First-principles data

Li2 O2 Sr1 (P3̄m1) by r²SCAN -> cell volume per atom 12 A^3/atom